Computed values

excess oxygen atom in a-Ta2N, in one cell, at the highest saddle of the easiest endless path, with nearby atoms Ta 1.95, Ta 2.00, Ta 2.00 Å away; DFT (r2SCAN) (remark: a learned potential made the glass); imaginary vibrational frequency of O in the fixed host (lowest of three modes) 233 cm⁻¹; O local vibrational mode (LVM) frequency (middle of three, fixed host) 607 cm⁻¹; wavenumber of the highest of three localised oxygen modes in a rigid host 690 cm⁻¹
excess oxygen atom in a-Ta50C25N25, in one cell, at the highest saddle of the easiest endless path, with nearby atoms Ta 1.92, Ta 2.01, Ta 2.09 Å away; DFT (r2SCAN) (remark: a learned potential made the glass); imaginary vibrational frequency of O in the fixed host (lowest of three modes) 165 cm⁻¹; O local vibrational mode (LVM) frequency (middle of three, fixed host) 474 cm⁻¹; wavenumber of the highest of three localised oxygen modes in a rigid host 755 cm⁻¹
excess oxygen atom in a-WSi2, in one cell, at the highest saddle of the easiest endless path, with nearby atoms Si 1.76, Si 1.92, W 2.42, W 2.47, W 2.66 Å away; DFT (r2SCAN) (remark: a learned potential made the glass); imaginary vibrational frequency of O in the fixed host (lowest of three modes) 295 cm⁻¹; O local vibrational mode (LVM) frequency (middle of three, fixed host) 278 cm⁻¹; wavenumber of the highest of three localised oxygen modes in a rigid host 445 cm⁻¹